rock-salt tantalum monocarbide by PBEsol (remark: without LO-TO splitting) -> ω_max(Γ) 561 cm^-1